First-principles data

Task: estimate the r2SCAN+U result for Sr2CuFeO6 (space group Fm-3m).
Answer: magnetic moment per atom 0.00 μB per atom

Task: estimate the r2SCAN+rVV10 result for Ag3TaTe4 (space group P-43m).
Answer: magnetic moment per atom 0.00 μB per atom

Task: estimate the r2SCAN meta-GGA result for Li3Mg2Ga3O8 (space group R-3m).
Answer: magnetic moment per atom 0.00 μB per atom

Q: What does r2SCAN+rVV10 give for SrTlBr3 (space group #63)?
A: The magnetic moment per atom is 0.00 μB per atom.